Relaxed structures from a DFT study of interstitial O near the interface of amorphous HfO2 on amorphous In2O3

They can include metastable forms and reference structures, such as a clean host or a free molecule. Learned potentials proposed many of the starting structures, and made any amorphous part.

A periodic cell (Hf40In52O159, charge -2), relaxed in r2SCAN:
251
Lattice="11 0 0 0 11 0 0 0 26.2338" pbc="T T T"
O 9.41 7.002 0.097
O 5.895 9.439 0.088
O 0.737 0.974 0.267
Hf 7.621 8.113 0.252
Hf 5.728 5.368 0.427
In 1.811 5.503 0.449
O 3.976 6.275 0.497
In 9.591 0.232 0.587
O 10.857 4.551 0.557
O 7.561 0.942 0.687
O 2.61 3.569 0.945
In 3.52 8.228 1
O 1.877 9.628 0.982
In 0.651 2.782 1.421
O 3.712 1.17 1.517
O 8.576 9.447 1.527
O 6.757 6.877 1.612
In 5.652 10.946 1.605
In 0.138 8.465 1.668
O 9.806 1.865 1.969
In 7.792 2.777 2.033
O 1.84 7.1 1.988
O 5.664 4.387 2.172
O 4.003 9.595 2.438
O 6.041 1.741 2.646
In 2.289 10.986 2.595
In 4.235 2.865 2.717
O 0.927 4.685 2.964
O 8.234 4.61 3.108
O 1.361 1.814 3.236
In 10.075 5.541 3.2
O 10.056 7.61 3.241
O 0.276 10.184 3.18
In 6.421 5.99 3.526
In 8.128 9.038 3.487
O 6.2 10.03 3.587
O 4.53 6.96 3.708
In 2.524 6.201 3.763
In 10.209 1.182 4.002
O 8.217 1.994 4.026
O 3.482 4.257 4.129
In 4.397 8.92 4.488
In 6.502 0.871 4.649
In 1.536 3.429 4.617
O 7.555 7.442 4.583
O 4.475 1.913 4.731
O 2.819 10.532 4.726
O 8.518 10.558 4.853
O 10.479 3.103 5.067
O 2.286 7.949 5.076
In 0.93 9.558 5.112
In 8.321 3.68 5.25
O 9.53 5.457 5.358
O 6.47 5.045 5.484
O 1.468 5.473 5.561
O 10.943 0.394 5.828
In 4.865 3.694 5.812
In 9.117 7.311 6.046
O 6.863 2.463 6.237
In 3.374 0.849 6.268
O 5.391 10.901 6.38
O 1.975 2.575 6.512
O 10.496 8.817 6.532
O 4.655 8.054 6.554
In 10.886 4.708 6.8
In 9.15 10.488 6.774
In 2.657 6.768 6.866
In 5.972 6.423 7.129
O 4.173 5.253 7.176
O 7.573 7.979 7.261
O 4.348 2.423 7.54
In 0.422 1.606 7.559
O 9.819 3.089 7.683
O 2.019 10.92 7.753
In 6.157 1.419 7.88
In 5.737 9.402 7.888
O 9.883 6.316 8.005
O 1.499 5.018 8.158
O 7.553 10.777 8.169
O 10.245 0.101 8.506
In 2.976 3.667 8.489
O 1.671 7.701 8.45
O 7.274 5.217 8.634
In 0.545 9.398 8.625
O 4.764 0.011 9.093
In 8.2 7.188 9.13
O 5.884 7.697 9.117
O 1.537 2.217 9.413
In 8.785 3.637 9.407
In 0.486 6.23 9.469
In 2.734 0.433 9.72
O 6.684 2.411 9.657
O 9.695 8.748 9.671
In 8.697 10.826 10.02
O 4.038 4.3 10.129
In 6.036 4.473 10.176
O 10.435 4.611 10.287
O 1.44 9.995 10.504
O 9.393 1.877 10.662
In 5.615 0.865 10.897
O 6.697 10.013 10.907
In 0.364 2.89 11.099
O 7.926 7.354 11.204
In 5.661 8.038 11.178
O 7.828 4.293 11.326
O 3.574 7.434 11.27
O 3.645 1.235 11.422
O 0.558 7.057 11.395
O 5.755 5.929 11.72
O 1.843 4.371 11.847
In 9.757 8.236 11.786
In 2.004 8.578 11.907
In 3.686 5.433 11.95
O 9.087 10.27 12.021
In 8.306 2.621 12.448
O 6.789 1.208 12.516
O 0.914 1.571 12.784
In 7.664 5.892 12.752
O 10.219 3.668 12.937
In 0.244 5.462 12.877
In 2.938 2.43 13.034
O 4.512 3.74 13.126
O 5.822 8.677 13.208
In 7.21 10.251 13.187
O 0.209 9.027 13.258
O 9.523 6.783 13.375
In 10.475 10.986 13.353
O 3.123 9.13 13.56
O 9.229 1.55 14.037
O 7.207 3.532 14.184
O 3.963 6.127 14.167
O 1.556 3.914 14.385
O 3.59 1.122 14.593
Hf 0.077 2.646 14.647
O 6.71 6.059 14.589
O 8.747 9.329 14.637
O 0.792 6.466 14.669
Hf 4.505 8.136 14.727
Hf 5.393 4.359 14.811
In 2.235 10.508 14.811
O 6.851 0.367 15.127
Hf 10.436 8.028 15.105
O 0.457 0.545 15.178
Hf 2.413 5.541 15.521
Hf 7.892 2.222 15.613
O 9.629 3.638 15.674
O 1.178 8.87 15.684
O 6.164 8.471 15.844
O 3.59 3.91 15.953
O 3.842 9.808 16.058
Hf 4.877 0.681 16.161
O 5.86 2.64 16.241
O 9.206 6.557 16.25
O 3.321 7.232 16.339
Hf 7.122 6.868 16.454
Hf 8.037 10.091 16.458
O 9.084 0.851 16.595
O 0.827 2.457 16.649
O 5.662 5.409 16.718
O 10.012 9.4 16.876
Hf 9.336 4.761 17.286
Hf 0.027 0.771 17.419
O 1.693 5.096 17.355
Hf 2.221 8.557 17.368
O 7.976 3.253 17.483
O 6.206 10.774 17.456
O 3.603 1.206 17.601
Hf 2.523 3.155 17.637
O 7.81 8.402 17.743
O 1.48 10.445 17.86
Hf 6.185 4.021 18.004
O 0.611 7.513 18.086
O 7.609 5.646 18.239
O 4.351 3.446 18.561
O 10.557 4.489 18.772
Hf 9.865 8.649 18.788
O 8.431 10.411 18.792
O 10.014 1.601 19.036
O 1.442 1.694 18.969
Hf 6.509 9.718 19.092
O 3.129 9.086 19.166
Hf 1.157 5.86 19.344
O 5.772 7.883 19.32
Hf 2.875 0.187 19.357
O 2.075 3.929 19.611
O 3.083 6.324 19.553
O 8.988 7.238 19.88
O 4.91 10.763 19.897
Hf 0.179 2.959 20.119
O 6.063 4.498 20.069
Hf 7.069 6.442 20.205
O 10.454 9.938 20.205
Hf 8.865 0.631 20.412
Hf 4.036 3.691 20.531
Hf 3.962 7.725 20.498
O 7.136 1.831 20.573
O 0.45 7.449 20.598
O 3.58 1.731 20.795
O 7.131 10.27 21.011
O 0.222 4.934 21.161
O 8.374 5.14 21.208
O 1.865 10.768 21.172
O 9.509 2.521 21.34
O 5.396 6.684 21.439
Hf 5.577 0.783 21.556
Hf 0.772 9.119 21.693
Hf 7.368 3.531 21.808
Hf 9.826 6.535 21.792
O 1.027 2.523 21.962
O 3.117 4.729 21.968
O 7.71 7.59 21.959
O 2.712 8.117 22.03
O 5.308 2.861 22.138
O 9.246 0.14 22.344
O 9.935 8.534 22.575
O 4.173 10.94 22.7
Hf 2.428 1.108 22.751
Hf 7.958 9.572 22.849
Hf 1.241 4.448 22.999
O 6.348 4.855 23.109
O 0.62 6.483 23.156
Hf 10.086 1.846 23.288
Hf 6.352 6.88 23.363
O 6.7 0.345 23.468
O 8.097 2.832 23.503
O 5.983 8.899 23.451
Hf 4.367 4.444 23.626
O 0.701 0.621 23.7
O 2.934 2.837 23.79
O 9.174 6.215 23.78
O 4.403 6.502 23.834
O 1.072 9.036 23.788
O 10.698 3.678 24.045
Hf 2.498 7.344 23.994
O 2.424 5.229 24.507
Hf 4.946 10.294 24.548
Hf 10.345 7.83 24.629
O 8.389 8.85 24.678
O 3.039 0.422 24.794
O 9.171 1.109 24.948
Hf 7.253 1.825 25.099
O 3.41 8.873 25.093
O 6.745 6.574 25.338
In 9.329 4.859 25.407
Hf 1.412 10.383 25.378
O 5.376 1.086 25.527
O 4.992 3.849 25.459
O 1.135 7.257 25.632
In 3.544 2.212 25.849
O 10.578 9.485 26.013
O 7.706 3.705 26.213

A periodic cell (Hf40In52O159), relaxed in r2SCAN:
251
Lattice="11 0 0 0 11 0 0 0 26.2338" pbc="T T T"
Hf 7.849 7.94 0.248
Hf 5.683 5.414 0.341
O 9.675 7.069 0.251
O 10.944 4.538 0.414
O 0.986 0.87 0.54
In 1.816 5.596 0.49
O 3.951 6.344 0.461
In 9.759 0.185 0.674
O 7.661 0.865 0.801
O 2.672 3.65 0.975
O 5.619 9.333 1.056
O 2.613 9.777 1.073
In 0.703 2.88 1.397
In 3.74 8.128 1.438
In 5.639 0.411 1.512
O 3.715 1.312 1.622
O 6.759 6.845 1.561
O 8.666 9.302 1.65
O 9.853 1.947 1.927
In 10.818 8.313 1.863
O 1.718 7.274 2.022
In 7.889 2.844 2.084
O 5.526 4.563 2.134
In 2.058 0.195 2.473
O 6.06 2.046 2.727
In 4.135 3.084 2.745
O 1.006 4.81 2.9
O 0.196 10.158 3.056
O 8.201 4.647 3.171
O 1.318 1.986 3.292
In 7.415 9.268 3.281
O 4.285 7.459 3.396
O 5.573 10.277 3.447
In 6.424 5.938 3.467
In 10.12 5.326 3.608
O 10.153 7.437 3.699
In 2.342 6.404 3.835
In 10.242 1.438 3.96
O 8.214 1.974 4.149
O 3.465 4.519 4.213
O 7.197 7.606 4.395
O 2.661 10.569 4.511
In 6.32 0.966 4.667
O 4.297 2.023 4.698
In 1.535 3.614 4.684
O 10.4 3.437 4.766
In 4.242 9.064 4.843
O 7.925 10.408 4.949
In 0.784 9.58 5.039
O 2.247 8.043 5.264
O 6.365 5.054 5.433
In 8.244 3.644 5.473
O 1.257 5.593 5.595
In 8.941 7.566 5.581
O 10.718 0.46 5.704
O 9.219 5.535 5.672
In 4.766 3.732 5.863
In 3.172 0.877 6.168
O 6.657 2.448 6.265
O 5.085 10.747 6.254
O 1.802 2.557 6.45
O 10.366 8.879 6.463
O 4.616 7.947 6.631
In 8.988 10.535 6.684
In 10.728 4.968 7.03
In 2.612 6.744 7.007
In 6.007 6.363 7.17
O 7.584 7.898 7.157
O 4.162 5.227 7.267
O 9.626 3.127 7.432
In 0.301 1.606 7.549
O 4.176 2.353 7.511
O 1.866 10.898 7.635
In 5.973 1.378 7.909
In 5.705 9.356 7.896
O 1.551 5.03 8.145
O 7.394 10.78 8.093
O 10.084 6.478 8.331
O 10.111 0.111 8.403
In 2.941 3.624 8.583
O 7.274 5.159 8.599
O 1.696 7.713 8.585
In 0.377 9.29 8.591
In 8.268 7.188 9.072
O 5.944 7.659 9.105
O 4.688 10.957 9.061
In 8.69 3.506 9.341
O 1.483 2.17 9.378
In 2.647 0.359 9.631
O 6.613 2.385 9.632
In 0.699 6.072 9.725
O 9.556 8.876 9.687
O 10.438 4.373 10.002
In 8.606 10.817 10.003
O 4.038 4.204 10.202
In 6.03 4.487 10.183
O 1.332 9.991 10.459
O 9.318 1.814 10.632
In 5.56 0.824 10.903
O 6.665 10.011 10.863
In 0.339 2.884 11.099
O 7.919 7.316 11.174
O 3.568 7.443 11.247
In 5.676 8.013 11.167
O 7.828 4.271 11.304
O 3.58 1.155 11.366
O 1.667 4.74 11.537
O 0.461 7.165 11.452
O 5.732 5.911 11.73
In 9.688 8.279 11.804
In 1.996 8.611 11.871
In 3.653 5.433 11.968
O 9.037 10.296 12.058
In 8.277 2.596 12.432
O 6.731 1.198 12.523
O 0.948 1.595 12.745
In 7.666 5.877 12.735
O 10.226 3.688 12.881
In 0.216 5.516 12.94
In 3.023 2.272 13.064
O 4.464 3.714 13.116
O 5.836 8.67 13.197
In 7.198 10.255 13.219
In 10.492 0 13.327
O 0.208 9.053 13.29
O 9.499 6.801 13.4
O 3.129 9.092 13.552
O 9.27 1.576 14.017
O 7.212 3.507 14.173
O 1.614 3.925 14.219
O 3.974 6.101 14.155
O 3.653 1.032 14.608
Hf 0.122 2.664 14.609
O 6.714 6.04 14.574
O 0.782 6.438 14.737
Hf 4.528 8.108 14.718
O 8.744 9.304 14.666
Hf 5.406 4.335 14.801
In 2.25 10.448 14.828
O 6.899 0.365 15.144
O 0.504 0.557 15.14
Hf 10.447 8.04 15.119
Hf 2.437 5.518 15.517
Hf 7.941 2.221 15.611
O 9.689 3.657 15.649
O 1.211 8.837 15.709
O 6.177 8.44 15.85
O 3.599 3.87 15.926
O 3.87 9.767 16.079
Hf 4.935 0.634 16.189
O 5.905 2.617 16.254
O 9.238 6.549 16.263
O 3.349 7.191 16.333
Hf 7.154 6.848 16.44
Hf 8.089 10.086 16.471
O 9.143 0.846 16.587
O 0.892 2.46 16.606
O 5.705 5.371 16.703
O 10.06 9.387 16.878
Hf 9.403 4.756 17.287
Hf 0.091 0.773 17.398
O 1.743 5.066 17.364
Hf 2.276 8.532 17.378
O 8.048 3.244 17.468
O 6.261 10.731 17.473
O 3.67 1.183 17.625
Hf 2.576 3.132 17.641
O 7.856 8.381 17.749
O 1.532 10.429 17.859
Hf 6.248 3.995 17.993
O 0.667 7.492 18.116
O 7.655 5.625 18.237
O 4.405 3.456 18.547
O 10.615 4.456 18.789
Hf 9.915 8.616 18.781
O 8.5 10.385 18.803
O 1.498 1.677 18.949
O 10.081 1.561 19.047
Hf 6.588 9.673 19.108
O 3.173 9.051 19.194
Hf 2.933 0.159 19.359
Hf 1.227 5.823 19.351
O 5.857 7.836 19.353
O 2.137 3.893 19.631
O 3.164 6.272 19.561
O 9.081 7.175 19.881
O 4.981 10.719 19.896
Hf 0.24 2.925 20.131
O 6.153 4.445 20.077
Hf 7.16 6.38 20.208
O 10.514 9.876 20.227
Hf 8.957 0.574 20.431
Hf 4.109 3.668 20.516
Hf 4.048 7.676 20.495
O 7.226 1.786 20.593
O 0.547 7.385 20.635
O 3.673 1.705 20.769
O 7.22 10.227 21.038
O 0.3 4.884 21.191
O 8.46 5.091 21.249
O 1.921 10.75 21.194
O 9.589 2.459 21.375
Hf 5.649 0.766 21.52
O 5.489 6.635 21.474
Hf 0.869 9.069 21.697
Hf 7.472 3.471 21.84
Hf 9.929 6.493 21.805
O 1.095 2.448 21.981
O 3.212 4.71 21.977
O 7.836 7.534 21.985
O 2.821 8.076 22.043
O 5.386 2.829 22.148
O 9.341 0.084 22.383
O 10.045 8.481 22.59
O 4.24 10.915 22.672
Hf 2.472 1.064 22.782
Hf 8.073 9.504 22.865
Hf 1.347 4.413 23.014
O 6.462 4.792 23.136
O 0.728 6.451 23.188
Hf 10.213 1.753 23.31
Hf 6.469 6.82 23.362
O 6.122 8.859 23.44
O 6.769 0.348 23.502
O 8.214 2.792 23.573
Hf 4.465 4.381 23.607
O 0.815 0.581 23.835
O 2.994 2.819 23.789
O 1.164 9.019 23.804
O 9.321 6.19 23.858
O 4.561 6.432 23.935
O 10.8 3.598 24.025
Hf 2.649 7.301 24
O 2.523 5.199 24.514
Hf 4.992 10.287 24.456
Hf 10.522 7.798 24.637
O 8.599 8.827 24.726
O 3.139 0.451 24.813
O 9.305 1.053 25.04
O 3.509 8.922 24.967
Hf 7.392 1.714 25.124
In 9.374 4.66 25.286
O 6.974 6.434 25.328
O 5.037 3.796 25.476
Hf 1.701 10.178 25.482
O 1.32 7.327 25.612
O 5.46 0.99 25.651
In 3.544 2.238 25.864
O 6.176 9.198 25.939
O 7.799 3.578 26.231
O 10.85 9.479 26.218

A periodic cell (Hf40In52O159), relaxed in r2SCAN:
251
Lattice="11 0 0 0 11 0 0 0 26.2338" pbc="T T T"
O 5.253 9.162 0.151
O 9.681 7.096 0.292
Hf 7.869 7.959 0.252
O 10.984 4.547 0.409
Hf 5.7 5.42 0.356
O 1.008 0.89 0.546
In 1.839 5.603 0.467
O 3.948 6.309 0.475
In 9.803 0.221 0.673
O 6.561 9.583 0.696
O 7.737 1.005 0.819
O 2.711 3.649 0.992
O 2.593 9.758 1.049
In 0.744 2.901 1.422
In 3.74 8.12 1.423
In 5.721 0.416 1.497
O 3.773 1.285 1.617
O 6.745 6.896 1.581
O 8.832 9.32 1.691
O 9.906 1.985 1.945
In 10.852 8.342 1.877
O 1.726 7.267 2.014
In 7.928 2.867 2.091
O 5.568 4.564 2.144
In 2.099 0.193 2.459
O 6.093 2.052 2.741
In 4.167 3.074 2.745
O 1.034 4.801 2.907
O 0.248 10.178 3.075
O 8.247 4.667 3.164
O 1.378 1.986 3.306
In 7.492 9.258 3.252
O 5.621 10.234 3.327
O 4.297 7.476 3.371
In 6.474 5.94 3.471
In 10.161 5.336 3.632
O 10.207 7.446 3.737
In 2.362 6.401 3.827
In 10.29 1.443 3.959
O 8.256 1.971 4.151
O 3.498 4.521 4.212
O 7.234 7.616 4.395
O 2.701 10.559 4.502
In 6.346 0.951 4.644
O 4.32 2.014 4.694
In 1.573 3.613 4.695
O 10.439 3.438 4.782
In 4.274 9.058 4.824
O 7.922 10.403 4.946
In 0.817 9.574 5.043
O 2.275 8.034 5.262
O 6.397 5.047 5.432
In 8.279 3.627 5.485
O 1.28 5.591 5.597
In 8.97 7.562 5.594
O 10.742 0.46 5.705
O 9.237 5.528 5.685
In 4.798 3.723 5.856
In 3.197 0.867 6.157
O 5.113 10.719 6.204
O 6.679 2.434 6.253
O 1.83 2.555 6.463
O 10.387 8.886 6.471
O 4.642 7.932 6.616
In 9.006 10.544 6.67
In 10.749 4.959 7.036
In 2.635 6.738 7.004
In 6.027 6.351 7.166
O 7.601 7.892 7.161
O 4.183 5.213 7.264
O 9.636 3.117 7.43
In 0.32 1.597 7.547
O 4.203 2.338 7.501
O 1.886 10.888 7.619
In 6 1.373 7.9
In 5.733 9.342 7.876
O 1.57 5.025 8.147
O 7.412 10.774 8.082
O 10.102 6.48 8.331
O 10.125 0.105 8.401
In 2.957 3.608 8.567
O 7.287 5.151 8.598
O 1.715 7.706 8.583
In 0.381 9.274 8.583
O 4.706 10.946 9.033
In 8.28 7.178 9.074
O 5.952 7.65 9.1
In 8.697 3.499 9.338
O 1.498 2.158 9.376
In 2.66 0.341 9.612
O 6.625 2.38 9.627
In 0.718 6.066 9.726
O 9.564 8.87 9.69
O 10.45 4.365 9.985
In 8.619 10.811 9.997
O 4.043 4.191 10.198
In 6.034 4.483 10.178
O 1.34 9.984 10.447
O 9.324 1.808 10.63
In 5.571 0.811 10.886
O 6.674 10.003 10.853
In 0.344 2.88 11.092
O 7.921 7.308 11.175
O 3.57 7.439 11.246
In 5.68 8.007 11.16
O 7.833 4.27 11.299
O 3.591 1.132 11.352
O 1.668 4.738 11.534
O 0.462 7.16 11.453
O 5.733 5.903 11.73
In 9.687 8.275 11.805
In 1.996 8.608 11.865
In 3.654 5.428 11.962
O 9.033 10.293 12.057
In 8.274 2.593 12.425
O 6.727 1.194 12.516
O 0.953 1.598 12.744
In 7.666 5.87 12.739
O 10.224 3.686 12.871
In 0.217 5.514 12.944
In 3.029 2.256 13.04
O 4.45 3.712 13.116
O 5.828 8.672 13.19
In 7.193 10.254 13.218
In 10.484 0.002 13.328
O 0.201 9.055 13.287
O 9.496 6.801 13.403
O 3.12 9.094 13.548
O 9.263 1.579 14.014
O 7.201 3.514 14.162
O 1.594 3.945 14.222
O 3.971 6.102 14.155
O 3.644 1.036 14.603
Hf 0.116 2.669 14.605
O 6.71 6.043 14.577
O 0.776 6.454 14.736
Hf 4.519 8.112 14.713
O 8.736 9.311 14.669
Hf 5.394 4.341 14.799
In 2.241 10.454 14.821
O 6.886 0.37 15.143
O 0.494 0.562 15.137
Hf 10.436 8.046 15.119
Hf 2.425 5.525 15.514
Hf 7.928 2.228 15.604
O 9.677 3.662 15.642
O 1.194 8.852 15.707
O 6.166 8.448 15.846
O 3.587 3.877 15.927
O 3.858 9.774 16.073
Hf 4.922 0.639 16.187
O 5.892 2.626 16.247
O 9.225 6.559 16.263
O 3.335 7.201 16.326
Hf 7.141 6.857 16.443
Hf 8.074 10.095 16.474
O 9.126 0.856 16.586
O 0.88 2.464 16.604
O 5.69 5.379 16.704
O 10.048 9.41 16.889
Hf 9.387 4.762 17.278
Hf 0.075 0.774 17.395
O 1.722 5.072 17.357
Hf 2.259 8.539 17.371
O 8.031 3.253 17.461
O 6.242 10.736 17.475
O 3.657 1.19 17.622
Hf 2.562 3.141 17.638
O 7.847 8.391 17.747
O 1.518 10.437 17.86
Hf 6.234 4.005 17.993
O 0.644 7.499 18.104
O 7.641 5.633 18.24
O 4.393 3.457 18.549
O 10.595 4.463 18.782
Hf 9.9 8.623 18.785
O 8.472 10.398 18.812
O 1.486 1.688 18.948
O 10.067 1.565 19.044
Hf 6.568 9.685 19.115
O 3.168 9.071 19.174
Hf 1.201 5.833 19.344
O 5.838 7.843 19.335
Hf 2.92 0.171 19.357
O 3.134 6.296 19.53
O 2.124 3.905 19.628
O 9.039 7.203 19.896
O 4.966 10.728 19.911
Hf 0.226 2.933 20.123
O 6.132 4.462 20.081
Hf 7.134 6.399 20.21
O 10.494 9.899 20.22
Hf 8.942 0.586 20.432
Hf 4.094 3.67 20.518
Hf 4.019 7.692 20.469
O 7.21 1.794 20.602
O 0.497 7.405 20.615
O 3.658 1.71 20.785
O 7.195 10.226 21.061
O 0.281 4.896 21.179
O 1.907 10.762 21.189
O 8.435 5.114 21.262
O 9.578 2.471 21.366
Hf 5.64 0.771 21.541
O 5.462 6.672 21.471
Hf 0.835 9.091 21.684
Hf 7.452 3.487 21.842
Hf 9.905 6.509 21.813
O 1.084 2.458 21.975
O 3.202 4.731 21.966
O 7.79 7.564 22.003
O 2.774 8.09 21.997
O 5.375 2.844 22.153
O 9.335 0.096 22.384
O 10.005 8.493 22.588
O 4.233 10.914 22.697
Hf 2.478 1.079 22.78
Hf 8.061 9.525 22.888
Hf 1.335 4.419 22.997
O 6.446 4.808 23.155
O 0.706 6.456 23.163
Hf 10.215 1.767 23.299
Hf 6.431 6.832 23.362
O 6.758 0.361 23.506
O 8.215 2.809 23.559
Hf 4.442 4.396 23.613
O 6.152 8.866 23.615
O 0.822 0.596 23.831
O 2.989 2.833 23.779
O 1.104 9.031 23.775
O 9.305 6.224 23.882
O 4.519 6.453 23.91
Hf 2.606 7.309 23.949
O 10.79 3.615 24.013
O 2.504 5.201 24.503
Hf 4.984 10.306 24.497
Hf 10.512 7.835 24.646
O 3.149 0.49 24.835
O 8.6 8.88 24.765
O 3.415 8.964 24.831
O 9.316 1.078 25.03
Hf 7.414 1.77 25.133
In 9.411 4.69 25.3
O 6.923 6.523 25.342
O 5.04 3.812 25.476
Hf 1.7 10.189 25.45
O 1.31 7.33 25.589
O 5.508 1.007 25.661
In 3.562 2.248 25.878
O 7.801 3.656 26.221
O 10.869 9.5 26.19

A periodic cell (Hf40In52O159, charge +1, net moment 1 μB), relaxed in r2SCAN:
251
Lattice="11 0 0 0 11 0 0 0 26.2338" pbc="T T T"
O 7.72 3.713 0
Hf 7.776 8.109 0.195
O 5.915 9.401 0.238
Hf 5.82 5.245 0.327
O 9.562 7.129 0.271
O 0.005 4.556 0.414
In 1.934 5.585 0.42
O 4.077 6.257 0.523
In 9.773 0.22 0.644
O 1.052 0.832 0.569
O 7.695 0.901 0.735
O 2.714 3.626 0.994
O 2.002 9.284 1.121
In 5.712 0.249 1.418
In 0.731 2.868 1.353
In 4.671 8.008 1.451
O 3.759 1.22 1.592
O 8.7 9.37 1.64
O 6.642 7.081 1.662
O 3.287 9.511 1.802
O 9.871 1.976 1.888
In 10.797 8.366 1.853
In 7.885 2.861 2.092
O 1.51 7.007 2.063
O 5.661 4.486 2.158
In 2.084 0.201 2.495
O 6.093 1.904 2.67
In 4.198 2.994 2.728
O 1.042 4.917 2.912
O 8.249 4.727 3.059
O 0.178 10.247 3.098
O 5.692 10.047 3.243
O 1.369 2.042 3.257
In 7.623 9.162 3.37
In 6.461 5.927 3.525
O 4.441 7.288 3.491
In 10.127 5.395 3.603
O 10.094 7.526 3.71
In 10.278 1.431 3.918
In 2.495 6.382 3.852
O 8.248 2.016 4.118
O 3.512 4.446 4.183
O 7.269 7.552 4.512
O 2.676 10.587 4.531
In 6.359 0.915 4.612
O 4.366 1.972 4.679
O 10.451 3.452 4.676
In 1.57 3.619 4.699
In 4.274 9.038 4.801
O 7.954 10.45 4.946
In 0.815 9.598 5.051
O 2.292 8.045 5.207
In 8.317 3.598 5.531
O 6.445 4.99 5.461
O 1.329 5.593 5.602
O 10.73 0.497 5.704
O 9.296 5.501 5.673
In 9.01 7.521 5.711
In 4.826 3.685 5.849
In 3.221 0.852 6.172
O 6.71 2.374 6.247
O 5.123 10.665 6.152
O 1.846 2.557 6.456
O 10.404 8.909 6.482
O 4.63 7.908 6.623
In 9.018 10.568 6.688
In 2.664 6.747 7.01
In 10.79 4.955 7.065
O 4.198 5.185 7.239
In 6.03 6.334 7.18
O 7.597 7.891 7.21
O 9.644 3.116 7.392
In 0.344 1.589 7.55
O 4.222 2.321 7.49
O 1.891 10.884 7.62
In 6.02 1.36 7.908
In 5.733 9.32 7.881
O 7.417 10.756 8.085
O 1.606 5.04 8.156
O 10.111 6.508 8.301
O 10.136 0.112 8.415
In 2.979 3.603 8.559
O 7.302 5.141 8.601
O 1.723 7.713 8.575
In 0.384 9.274 8.603
O 4.712 10.939 9.012
In 8.284 7.165 9.106
O 5.931 7.626 9.113
In 8.697 3.483 9.328
O 1.517 2.158 9.368
In 2.667 0.333 9.615
O 6.638 2.376 9.627
In 0.734 6.076 9.73
O 9.567 8.866 9.702
O 10.472 4.35 9.907
In 8.622 10.803 10.006
O 4.055 4.184 10.195
In 6.046 4.481 10.189
O 1.347 9.981 10.456
O 9.333 1.807 10.625
O 6.676 9.991 10.848
In 5.58 0.798 10.883
In 0.351 2.893 11.079
O 7.92 7.305 11.191
In 5.675 7.995 11.172
O 3.604 1.116 11.346
O 7.853 4.272 11.291
O 3.564 7.427 11.254
O 1.661 4.744 11.518
O 0.457 7.16 11.454
O 5.737 5.892 11.744
In 9.686 8.275 11.821
In 1.996 8.603 11.878
In 3.653 5.418 11.962
O 9.033 10.294 12.065
In 8.279 2.591 12.42
O 6.735 1.19 12.511
O 0.962 1.607 12.736
In 7.674 5.857 12.751
O 10.229 3.689 12.851
In 3.038 2.236 13.033
In 0.226 5.515 12.953
O 4.441 3.706 13.117
O 5.827 8.672 13.195
In 7.194 10.251 13.226
In 10.499 0.012 13.314
O 0.203 9.059 13.293
O 9.501 6.796 13.412
O 3.12 9.087 13.559
O 9.269 1.583 14.01
O 7.2 3.519 14.153
O 1.585 3.961 14.222
O 3.976 6.096 14.162
O 3.645 1.027 14.603
Hf 0.118 2.674 14.601
O 6.711 6.046 14.582
O 0.782 6.463 14.741
Hf 4.522 8.109 14.72
O 8.729 9.3 14.677
Hf 5.39 4.343 14.797
In 2.24 10.448 14.829
O 6.885 0.371 15.143
O 0.497 0.565 15.133
Hf 10.436 8.046 15.122
Hf 2.426 5.527 15.518
Hf 7.928 2.23 15.596
O 9.678 3.669 15.632
O 1.191 8.852 15.719
O 3.582 3.872 15.928
O 6.169 8.451 15.855
O 3.856 9.772 16.085
Hf 4.92 0.639 16.188
O 5.892 2.627 16.242
O 9.23 6.563 16.271
O 3.338 7.2 16.334
Hf 7.143 6.856 16.442
Hf 8.07 10.095 16.474
O 9.122 0.857 16.584
O 0.874 2.463 16.605
O 5.688 5.38 16.704
O 10.047 9.423 16.897
Hf 9.392 4.76 17.274
Hf 0.069 0.768 17.388
O 1.726 5.074 17.365
Hf 2.264 8.539 17.377
O 8.033 3.255 17.454
O 6.24 10.738 17.477
O 3.652 1.187 17.623
Hf 2.56 3.135 17.632
O 7.844 8.391 17.761
O 1.519 10.434 17.864
Hf 6.232 4.001 17.987
O 0.647 7.5 18.118
O 7.642 5.632 18.238
O 4.391 3.451 18.547
O 10.596 4.459 18.784
Hf 9.896 8.624 18.782
O 8.466 10.398 18.824
O 10.063 1.563 19.042
O 1.481 1.679 18.953
Hf 6.561 9.688 19.113
O 3.156 9.054 19.201
Hf 1.202 5.829 19.344
Hf 2.908 0.165 19.353
O 5.831 7.849 19.361
O 2.118 3.896 19.629
O 3.144 6.267 19.567
O 9.056 7.189 19.899
O 4.953 10.741 19.902
Hf 0.223 2.93 20.119
O 6.133 4.46 20.076
Hf 7.139 6.398 20.195
O 10.497 9.891 20.225
Hf 8.932 0.6 20.429
Hf 4.085 3.681 20.508
Hf 4.021 7.675 20.494
O 7.201 1.798 20.611
O 0.514 7.398 20.634
O 3.652 1.711 20.797
O 7.169 10.243 21.064
O 0.272 4.893 21.182
O 1.92 10.755 21.207
O 8.418 5.126 21.282
O 9.569 2.485 21.358
Hf 5.61 0.78 21.521
O 5.473 6.635 21.48
Hf 0.832 9.087 21.68
Hf 7.441 3.492 21.841
Hf 9.9 6.512 21.811
O 1.069 2.452 21.992
O 3.18 4.715 21.973
O 7.788 7.579 21.995
O 2.789 8.086 22.037
O 5.365 2.86 22.148
O 9.334 0.105 22.378
O 10.008 8.497 22.608
O 4.266 10.934 22.745
Hf 2.483 1.073 22.787
Hf 8.046 9.537 22.863
Hf 1.314 4.43 22.995
O 6.448 4.791 23.213
O 0.677 6.446 23.177
Hf 10.218 1.782 23.285
Hf 6.445 6.816 23.36
O 8.21 2.802 23.548
O 6.804 0.324 23.557
Hf 4.428 4.402 23.598
O 6.127 8.845 23.597
O 0.821 0.58 23.837
O 2.987 2.816 23.801
O 1.125 9.013 23.783
O 9.249 6.232 23.891
O 4.517 6.461 23.895
O 10.774 3.632 24.021
Hf 2.616 7.322 23.985
O 2.514 5.208 24.502
Hf 5.013 10.274 24.55
Hf 10.479 7.807 24.656
O 8.569 8.95 24.762
O 3.137 0.431 24.868
O 9.347 1.141 25.037
O 3.454 8.94 24.986
Hf 7.396 1.737 25.087
In 9.409 4.709 25.331
O 6.887 6.558 25.398
Hf 1.667 10.161 25.403
O 5.005 3.793 25.466
O 5.468 1.061 25.619
O 1.254 7.275 25.58
In 3.554 2.213 25.873
O 10.816 9.495 26.165
